Computed values

## ordered Sn0.5Ge0.5Te (Cm)
r2SCAN+rVV10 results
cell volume per atom: 29.6 Å3/atom